Computed values

Q: What does DFT (PBEsol) give for Au3In (space group Pmmn) (under uniaxial strain of +2.4% in the [100] direction)?
A: The density of states within about 0.2 eV of the Fermi level is 0.314 states/eV per atom, the energy relative to the unstrained cell is 1.724 meV/atom and the uniaxial stress, positive in tension is 1.576 GPa.

Q: What does MACE-MPA-0 (machine-learned potential) give for Au2InGaO4 (space group C2/m)?
A: The shear modulus (Hill average) is 38.63 GPa, the Young's modulus (Hill average) is 103.9 GPa, the Poisson's ratio (Hill average) is 0.345, the longitudinal speed of sound in a polycrystal is 4.146 km/s, the transverse speed of sound in a polycrystal is 2.017 km/s and the elastic Debye temperature is 279.6 K.